First-principles data

Within r2SCAN meta-GGA, EuAlH5 in P212121 is found to have an average QTAIM atomic volume of Eu of 18.8 Å³, an average QTAIM atomic volume of Al of 4.5 Å³ and an average QTAIM atomic volume of H of 9.3 Å³.
Within r2SCAN+rVV10, AgRuH2Cl8 in P-1 is found to have an E_f of -0.67 eV/atom.
Within r2SCAN shifted to the HSE06 gap, PbGaNpO5 in C2/c is found to have a direct-transition absorption onset at α = 1 × 10⁴ cm⁻¹ of 3.12 eV, a calculated energy difference ΔE (absorption onset minus band gap) of 0.22 eV, a direct-transition absorption onset at α = 10 × 10⁴ cm⁻¹ of 5.28 eV, an optical absorption coefficient for vertical transitions at a wavelength of 589 nm of 0.00 per μm and an ideal solar cell efficiency for a 0.5 μm thick absorber with direct absorption only of 3.3 %.
Within r2SCAN meta-GGA, BaMnGe2S6 in C2/c is found to have a calculated smallest direct gap of 1.67 eV.
Ca3SiN in Pm-3m was studied in r2SCAN meta-GGA, where its lightness (L*) equals 49, its CIE a* equals -5, its yellowness (b*) equals -13 and its chroma C* equals 14.
Within r2SCAN+rVV10, Rh3Bi14 in Fddd is found to have a calculated density of 11.2 g/cm^3.
Within r2SCAN+U, CoSb2O4 in P42/m is found to have a ΔE to next VB (same spin) of 0.00 eV.
PaNiRh2 in P4/mmm was studied in r2SCAN meta-GGA, where its magnetization equals 0.062 T and its spin polarization P at the Fermi energy equals -63 %.
Mg4RhPt in C2/m was studied in r2SCAN meta-GGA, where its average QTAIM atomic volume of Mg equals 6.8 Å³, its average QTAIM atomic volume of Rh equals 37.6 Å³ and its average QTAIM atomic volume of Pt equals 38.2 Å³.
Within r2SCAN meta-GGA, LaFeNiSi2 in I-4m2 is found to have an occupation n_5d per La atom of 2.4, a normalized first moment of the occupied La 5d projected density of states about EF of -2.76 eV, an occupation n_4f per La atom of 0.2, a normalized first moment of the occupied La 4f projected density of states about EF of -2.00 eV, an occupation n_3d per Fe atom of 6.8 and a normalized first moment of the occupied Fe 3d projected density of states about EF of -2.25 eV.
Zr2Au in I4/mmm was studied in r2SCAN meta-GGA, where its interband ε2 at 3 eV equals 14 and its interband ε2 at 5 eV equals 7.9.
ordered Ti2Ga0.5Al2.5 in P4/m was studied in r2SCAN meta-GGA, where its occupation n_3d per Ti atom equals 3.0, its normalized first moment of the occupied Ti 3d projected density of states about EF equals -1.47 eV, its occupation n_4s per Ga atom equals 1.1, its normalized first moment of the occupied Ga 4s projected density of states about EF equals -6.56 eV, its occupation n_4p per Ga atom equals 2.2 and its normalized first moment of the occupied Ga 4p projected density of states about EF equals -3.75 eV.
La2Ni3RuGe4 in P-4m2 was studied in r2SCAN meta-GGA, where its small-sphere absorption in water over the 400–700 nm range equals 18 μm²/μm³ and its small-sphere absorption in water over the 700–1350 nm range equals 6.1 μm²/μm³.
NpO2I in P21/m was studied in r2SCAN+rVV10, where its magnetization M equals 0.00 μB/atom.
Within r2SCAN meta-GGA, Zr2Pd2AgAuIn2 in P-4m2 is found to have an avg. Bader charge (Zr) of 1.66 e, an avg. Bader charge (Pd) of -1.03 e, an avg. Bader charge (Ag) of -0.67 e, an avg. Bader charge (Au) of -1.18 e and an avg. Bader charge (In) of 0.29 e.
Gd2Cu2O2TeS in P4mm was studied in r2SCAN meta-GGA, where its Gd–O nearest-neighbor distance equals 2.27 Å, its Cu–S nearest-neighbor distance equals 2.36 Å and its Cu–Te nearest-neighbor distance equals 2.69 Å.